DFT results

DFT-r2SCAN predicts that LaAg3P3O12 [Fm-3c] has a total magnetic moment per atom of 0.00 μB per atom.